Calculated properties

Task: estimate the RPBE result for diffusion of the interstitial C along the coincidence interface of C54 TiSi2(001) with N-terminated wurtzite AlN(000-1) (matched at 4:9 surface cells, rotated by 0.1°, AlN strained by 2.5% and 1.9%, with a the shortest axis and c the longest) (remark: the same calculation in r2SCAN missed its lab check; an idealized interface).
Answer: segregation energy relative to the same defect in bulk TiSi₂ (negative = favourable) -2.16 eV

Q: What does DFT (r2SCAN) give for C on O's site next to Cl on O's site in monoclinic ZrO2 (P21/c) (in its lowest form at each charge) (remark: not checked against measurements)?
A: The ΔV_rel (q = +3, E_F = E_V) is 8.0 Å³, the relaxation volume (charge state +3, electron reservoir at the CBM) is 8.3 Å³, the formation energy shift per percent of tensile biaxial (001) strain, q = +3, at E_F = E_V is -34 meV/% and the linear coefficient of E_f(ε) for uniaxial stress in the [100] direction, ε > 0 in tension, charge state +3, ε_F at the VBM is 32 meV/%.

Q: What does DFT (r2SCAN) give for Ta at the Ru(0001)/N-terminated WC-type TaN(0001) coincidence interface (areal solute density 1/1.01 nm⁻², commensurate 16:13 surface cells, θ = 13.9°, ε(TaN) = 2.2%, 2.2%) (remark: not checked against measurements; an idealized interface, with no sites tried inside the TaN)?
A: The ΔE_seg for the most stable segregation site, bulk Ru substitutional reference (negative = attractive) is -1.78 eV.

Q: What does r2SCAN + harmonic transition-state theory give for C migration by the interstitial mechanism in Zr (P63/mmc) (in the fastest direction, within the (001) plane, under 1 bar each of CH4 and H2, as if the solution stayed dilute and no compound formed) (remark: this method missed its lab check on diffusivities; beyond the dilute limit, so only a formal value)?
A: The log₁₀[Φ/(atoms m⁻¹ s⁻¹)] at 100 °C is 11.5, the log₁₀[Φ/(atoms m⁻¹ s⁻¹)] at 400 °C is 18.9 and the log₁₀[Φ/(atoms m⁻¹ s⁻¹)] at 800 °C is 22.6.

Task: estimate the hybrid DFT (HSE06) result for a V_O+NH defect near the interface of orthorhombic-phase Hf₀.₅Zr₀.₅O₂(100) on amorphous SiO₂ (in o-Hf₀.₅Zr₀.₅O₂, 0.3 Å away from interface 1) (remark: one site in one model; the passivant doesn't stay bonded at the defect; its depth differs with its charge).
Answer: total spin magnetic moment (q = +6) 0.00 μB

Q: What does DFT (LDA) give for a bilayer of HfSSe (Se-Hf-S from the bottom) on GaSe sliding from AbbA BaC to AbbA CbA stacking (sites lettered from the bottom, anions in capitals, strained to a common lattice) (remark: not checked against measurements; the LDA lacks long-range dispersion)?
A: The interlayer binding energy (in AbbA CbA stacking) is 11.38 meV/Å².

Q: What does PBEsol on HSE06 geometries give for Ga on Hf's site next to interstitial H in HfZrO4 (Pc) (polar orthorhombic phase, Hf and Zr in alternate (001) planes, charge -1, spin 1/2, about C1 symmetry, nucleus: O with 1 Ga at 1.87 Å, 1 Hf at 2.08 Å and 1 Zr at 2.13 Å, 1.87 Å from the atom with the most spin) (remark: this charge is never the stable one)?
A: The ¹⁷O isotropic hyperfine coupling constant is -55.0 MHz, the ¹⁷O anisotropic HFCC A_aniso (A∥ = A_iso + 2A_aniso) is -8.92 MHz, the e²qQ/h for ¹⁷O is -3.24 MHz and the Voronoi atomic spin population ρ is 0.059 electrons.

Q: What does rev-vdW-DF2//r2SCAN+rVV10 give for the removal of one surface atom as TaF(g) on initially clean cubic TaN(100) after adsorption of 2.6 F atoms per nm² (periodic surface cell, 0.77 nm² in area) (remark: not checked against measurements; an upper bound; r2SCAN+rVV10's magnetism here may be an artefact; the starting surface has a lower form)?
A: The energy of removal at the most favourable site found, using surface ligands where any are needed is 8.26 eV.

Task: estimate the B3LYP-D4/C-PCM result for the second transition state in the aqueous cleavage of the Ge-O bond of Ge(OH)3-OGe(OH)3 (a cluster model of GeO2) by oxalic acid (3 further explicit waters, etchant at 1 mol/L, associative path; at this point: H transfer).
Answer: Ge-O bond distance (bond to the leaving group) 1.783 Å and absolute value of the imaginary frequency 588 cm⁻¹

Task: estimate the r2SCAN on HSE06 geometries result for C on O's site next to In on Hf's site in monoclinic HfO2 (P21/c) (charge 0, spin 1/2, on the O site with 3 Hf at a mean 2.08 Å, about C1 symmetry, nucleus: O with 3 Hf at 2.13 to 2.18 Å and 1 In at 2.42 Å, 2.87 Å from the atom with the most spin) (remark: the sign means little, as η is near 1).
Answer: e²qQ/h for ¹⁷O -0.52 MHz

Q: What does B3LYP-D4/C-PCM give for the 1st TS of Si-N scission in SiCN wet etching (etchant HF, water solvent, cluster model Si(OH)₃-N(CH₃)SiH₃) (3 further explicit waters, etchant at 1 mol/L, associative path; at this point: Si-F forms)?
A: The Si-N bond distance (bond to the leaving group) is 1.881 Å, the absolute value of the imaginary frequency is 140 cm⁻¹, the incipient Si–F bond length is 2.427 Å and the angle θ between the incipient bond and the bond to the leaving group (LG) is 179 degrees.

Q: What does binary-encounter-Bethe (BEB) theory on G0W0 levels//ωB97X-D3(BJ) give for gaseous ZrMe2 (name: dimethylzirconium) (remark: not checked against measurements; a ground state's spin is unsure)?
A: The σ_max (total electron-impact ionization) is 13.8 Å² and the electron ionization (EI) cross-section peak energy is 61 eV.

Q: What does DFT (r2SCAN) give for a Zn atom (neighbours O at 1.97, 1.98 and 2.01 Å; H at 1.78 Å; nearest metal Zn at 3.00 Å; 1.78 Å from the defect) at an O vacancy with one H 2.7 Å away (charge -1; as H on metal; the missing O was bonded to 3 In and 1 Zn; the metals nearest to the vacant site are In at 1.5 Å, In at 2.1 Å, Zn at 2.2 Å, In at 2.4 Å and In at 3.7 Å) in a-InZnO (In:Zn = 2:1) (remark: not checked against measurements; a learned potential made the glass; it may ionize in a larger cell; metals trap two of the electrons, and in HSE06 such forms are almost never as stable as charge +1; without the cell's charged background, about 0.2 eV higher per unit of positive charge; with the core hole its sign may differ)?
A: The Zn 1s BE shift (initial state only) vs. mean Zn BE of the defect-free film is 0.64 eV and the initial-state contribution to the Zn 1s binding energy shift, referenced to the same atom with no defect present is 0.39 eV.

Task: estimate the r2SCAN+rVV10 result for Sr- and Mo-codoped o-HfO₂ (Pca2₁), Sr at 3.12% and Mo at 3.12% of the cation sublattice (unstressed, one Hf₃₀SrMoO₆₄ SQS, uniform polarization inversion, SA-type oxygen displacement across the cation planes, Pbcm structure on the path).
Answer: mean anion travel with respect to the cation sublattice 0.698 Å and average effective charge carried by an anion during switching -2.04 e

Q: What does PBEsol ΔSCF on r2SCAN+rVV10 geometries give for an N atom (in a molecule with no bond to the surface; bonded to H and 2 C; accepting an H bond from O, donating an H bond to O) of intact adsorbed HNEtMe on silanol-terminated SiO₂ (α-cristobalite, (101) face) with 4.9 single ≡Si–OH sites per nm² (adsorbed at a surface density of 0.61 × 10¹⁴ per cm²) (remark: its lab check passed, but had no case like this; at best metastable, as a reacted form is lower)?
A: The binding energy E_b of the nitrogen 1s level with respect to the vacuum level of the surface without adsorbates (calibrated to one measured line) is 405.50 eV.

Task: estimate the ωB97X-D3(BJ) result for gaseous LaCp2H (name: bis(cyclopentadienyl)hydridolanthanum).
Answer: minimum center–ligand bond length r(La–C) 2.749 Å, center-to-ligand d_max(La–C) 2.799 Å, center-to-ligand La-H separation 2.157 Å, θ(Cp-La-Cp) 132 degrees and Cp(centroid)–La–H 105 degrees

Task: estimate the LAK ΔSCF on r2SCAN geometries result for an In atom (neighbours O at 2.03, 2.03, 2.16, 2.21 and 2.30 Å; nearest metal In at 3.11 Å; 2.54 Å from the defect) at interstitial H (charge +1; as a hydroxyl; nearest metals In at 2.5 Å, In at 2.6 Å, In at 2.7 Å, In at 2.8 Å and Zn at 2.9 Å) in amorphous In-Zn oxide (In:Zn = 5:1) (remark: not checked against measurements; a learned potential made the glass; without the cell's charged background, about 0.2 eV higher per unit of positive charge).
Answer: In 3d XPS binding energy shift vs. the mean over In atoms in the defect-free film 0.35 eV

Q: What does r2SCAN+rVV10 give for the band of the bend of OH bonded to Ga and In (mixed with the W-F stretch of F bonded to W; the 4th highest in wavenumber of 4 such; one mode per cell) at the reacting site after the step O-H* + O-WF5* → (O)2WF4* + HF (earlier: WF6 binds at O-H and loses F as HF) on a-InGaZnO₄ surface at a coverage of 6.9 OH/nm² (computational cell 1.2 nm² in area) (remark: not checked against measurements; one small patch, and a learned potential made the glass; the product may have lower forms)?
A: The integrated IR absorption intensity per cell, polarised along the surface normal is 2.4 km/mol.

Task: estimate the DFT (r2SCAN) result for interstitial Rh in amorphous TeO₂ (energetically preferred site of each cell, arithmetic mean over cells) (remark: not checked against measurements; a learned potential made the glass).
Answer: transition level ε(3+/1+) measured from the VBM 1.18 eV and transition level ε(1+/1−) measured from the VBM 1.59 eV

Task: estimate the optB88-vdW//rev-vdW-DF2 result for C₂H₅ on CH₃-precovered Ru(0001) (5.9 CH₃/nm²) (slab area 1.02 × 10⁻¹⁴ cm² per cell) (remark: the same calculation in rev-vdW-DF2 missed its lab check on clean surfaces).
Answer: formation energy ΔE_f with respect to gaseous CH₄ and H₂ 0.99 eV and shift in adsorption energy vs. the clean surface (positive if weaker) 0.16 eV

Q: What does PBE0-D3(BJ)/SMD//B3LYP-D4 give for the silicon nitride wet-etch step in which water, aided by H₃PO₄, cleaves the Si-N bond of the model cluster Si(NH₂)₃-NHSiH₃ in aqueous solution (1 M etchant, 3 more waters treated explicitly, associative channel) (remark: this method missed its lab check; the change with temperature is unreliable; probably overstates the barrier, as another protonated group would leave first; a lower path may exist; ωB97M-V's Si-N barriers are far below those from measured etch rates)?
A: The log10 of the Eyring rate constant per bond (s⁻¹) at 80 °C and 1 M etchant is 7.6 and the log10 of the Eyring rate constant per bond (s⁻¹) at 160 °C and 1 M etchant is 8.5.

Task: estimate the r2SCAN+rVV10 result for the reaction Pb (adatom) + Si (top layer) → Pb (top layer) + Si (adatom) (an adatom's exchange into the top layer) on clean Si(001)-(2×1) surface, ε_xx = ε_yy = +1.5% (slab model with a 2.44 nm² lateral cell) (remark: not checked against measurements; a bare dimer is flat rather than buckled in some state; on this stretched face a flat dimer may be lower).
Answer: reaction energy (negative = exothermic) 0.42 eV and ΔE_r to the product at the lowest-energy site found 0.28 eV

Q: What does HISS give for Pt_Si–Siᵢ in diamond cubic Si (spin-polarized, total moment 1 μB at charge state +1 and 0 μB at charge state 0) (remark: it has rearranged away from the named sites; such barriers missed their lab check, and real ones can be far lower)?
A: The nonradiative electron capture barrier in the Marcus approximation, charge state +1 before capture is 1.96 eV and the Marcus barrier for hole capture in charge state 0 is 0.00 eV.

Q: What does rev-vdW-DF2 give for the dissociation of adsorbed Hf(NH)I₃ into adsorbed HfNI₃ and H on the Hf/N-terminated HfN(100) surface (remark: this method puts whole depositions too far uphill)?
A: The surface reaction energy ΔE, each adsorbate in its own cell is 0.37 eV.

Task: estimate the r2SCAN+rVV10 on rev-vdW-DF2 geometries result for an ordered monolayer of the sulfonic acid C10H5F17O3S (R-SO3H → RSO3* + ½ H2, R = 1H,1H,2H,2H-perfluorodecyl) on clean Ag(111) (2.32 molecules per square nanometre, with 1 in the computational cell) (remark: not checked against measurements).
Answer: SAM formation energy per molecule vs the unfunctionalized surface and gas-phase precursor (negative if exothermic) -1.83 eV and WF of the uncoated surface 4.53 eV

Q: What does DFT (r2SCAN) give for F_O–v_Ga in β-Ga₂O₃ (C2/m) (Ga site: 4-fold O coordination, mean distance 1.84 Å, O site: 3-fold Ga coordination, mean distance 1.91 Å, net moment 1 μB (q = -1) and 0 μB (q = -2), metastable geometry for q = -2) (remark: the host also self-traps holes; such barriers missed their lab check, and real ones can be far lower)?
A: The Marcus barrier for hole capture in charge state -2 is 0.03 eV.

Task: estimate the optB88-vdW//rev-vdW-DF2 result for Al–CH₃CH(CH₂)CH₃ bond cleavage in Al(CH₃CH(CH₂)CH₃)(Cp)* to give Al(Cp)* and CH₃CH(CH₂)CH₃* on the Al/Ru-terminated (110) surface of RuAl (remark: this method puts whole depositions too far uphill; an adsorbate's ring lies on the surface, and has nearly left its metal).
Answer: surface reaction energy ΔE, each adsorbate in its own cell 0.21 eV

Q: What does r2SCAN-D4//ωB97X-D3(BJ) give for the gas-phase protolysis Ir(cod)Cp + HI → Ir(cod)I + CpH (cod: 1,5-cyclooctadiene) (remark: the same calculation in ωB97M-V missed its lab check on transition metals' reaction enthalpies)?
A: The molar reaction enthalpy Δ_rH at T = 298 K is 65.9 kJ/mol.

Task: estimate the PBEsol on HSE06 geometries result for Ca_Al in 2H-AlN (charge +1, spin 1, about Cs symmetry, nucleus: Al with 4 N at 1.85 to 1.91 Å, 1.91 Å from the atom with the most spin, mean of 2 alike) (remark: the isotropic part lacks core polarization).
Answer: isotropic ²⁷Al HFCC -9.42 MHz and ²⁷Al anisotropic hyperfine constant b (A∥ = a + 2b) 0.21 MHz

Q: What does RPBE on rescaled r2SCAN geometries give for a free-standing 1.81 nm thick (112) film of As1 Nb1 (I4₁md) (asymmetric slab of 16 atomic layers, Nb-terminated top surface) (remark: functionals differ widely on its moments)?
A: The density of states at the Fermi level is 0.555 states/(eV atom).

Q: What does DFT (r2SCAN) give for Pd_Ta in Ta (P4₂/mnm) (energetically preferred site among the inequivalent ones)?
A: The Bader charge on Pd is -1.56 e, the atomic magnetic moment of palladium is 0 μB, the V_rel is -5.1 Å³ and the minimum Pd-Ta distance is 2.66 Å.

Q: What does RPBE on r2SCAN geometries give for Li diffusing by the vacancy mechanism in C1 N1 Ti2 (I4₁/amd) (ordered compound, not a random alloy, X_Ti–V_Ti pair (X = migrating atom)) (remark: the same calculation in r2SCAN missed its lab check; diffusion in real samples may be far faster)?
A: The activation energy for diffusion including the vacancy formation energy relative to bulk titanium is 8.80 eV.